Calculated properties

crystal & symmetry & system & functional & remark & result \\
\hline
(11-20) rhombohedral Cd₄SnS₃Te₂ surface & #160 & 4.1 Å film & r²SCAN & doubtful: the cells may differ in a second way, such as a distortion that only some of them made, so their differences needn't come from the stated change & surface energy 0.14 J/m² \\
(11-20) hexagonal BaAgSi surface & #194 & 4.4 Å film & HISS & - & theoretical band gap 0.00 eV \\
(100) tetragonal Mg₂IrSi₂ surface & #127 & 15.5 Å film & GGA-PBEsol & - & surface energy 1.74 J/m² \\
Sc2Zr2O7 & C2/m & - & HSE & - & lattice constant a 6.675 Å; lattice constant b 8.997 Å; lattice constant c 5.482 Å; density 3.946 g/cm³; mean distance to the nearest neighbour 1.985 Å; β of the conventional cell 100.7 ° \\
monoclinic AgBO₂ & #15 & - & N12 & - & hole mass (harmonic mean over directions) 1.818 m_e \\
Zr3TiSb2As2 & P3m1 & neutral Sb-on-Ti antisite, 32-atom cell & PBEsol+DMFT & - & largest lasting moment of a d shell in the paramagnet 0.178 μB; largest instantaneous moment of a d shell 1.647 μB \\
Y2ScIn2 & P4/mbm & (100) surface, 3.9 Å film & HSE & - & work function 3.10 eV \\
Ti3AgCu4 & Pmm2 & neutral Cu-on-Ag antisite, 32-atom cell, from the pure elements & r²SCAN & - & defect formation energy -0.35 eV \\
tetragonal BaCaCuBiO₅ & #99 & Ca_Ba× defect, 36-atom cell & optB88-vdW & - & density of states within about 0.4 eV of the Fermi level 0.207 states/eV per atom; net spin moment of the cell 0.000 μB; largest spin moment on one atom 0.000 μB \\
(100) tetragonal Hg₃STe₂ surface & #119 & 6.7 Å film & N12-SX & - & ionization potential 5.18 eV \\
triclinic Fe₄AsPO₁₁ & #1 & - & r²SCAN & not the ground state & mean distance from P to its 4 nearest neighbours 1.545 Å \\
tetragonal Y₄SnBi₂ & #122 & Al_Sn defect, 1 in 4 & r2SCAN+SOC & doubtful: it includes the strain energy of another functional's geometry & substitution energy 1.12 eV \\